Calculated properties

formula; space group; theory; alloy formation enthalpy from the R3m parent compounds Ga₂PAs and Ga₂NAs [meV per atom]
Ga4PNAs2; Pm; PET-MAD-S 1.6 (machine-learned potential); 33.45